DFT results

Compound, Symmetry, Case, Method, Remark, Substitution energy [eV]
silica (SiO2), C2/m, "Pd-for-Si substitution (site 1 of 2), site fraction 1/12", r2SCAN meta-GGA, -, 11.7
SrPt2Zn3, P6/mmm, "La-for-Sr substitution, site fraction 1/6", PET-OMat-S (machine-learned potential), -, -0.6
SrMg11Pt, C2/m, "Ca substituting for Sr, 1 in 4", vdW-DF-C09, doubtful: it includes the strain energy of another functional's geometry, 0.3
In3Ga3AlAs7, Cm, "Fe substituting for Ga (site 2 of 3), 1 in 9", r2SCAN meta-GGA, -, 1.5
cubic rhenium trioxide, -, "P-for-O substitution, site fraction 1/24", SevenNet-0 (machine-learned potential), -, 3.9
ordered ZrS0.4Se1.6, P-1, "Bi-for-S substitution, site fraction 1/4", HSE06+D3(BJ), doubtful: it includes the strain energy of another functional's geometry, 3.5
Ir2Co3, I4/mmm, "Ni-for-Ir substitution, site fraction 1/10", r2SCAN meta-GGA, doubtful, 0.0
Zr5AlSb3, P6_3/mcm, "Sn-for-Al substitution, site fraction 1/4", DFT (PBEsol), -, 0.1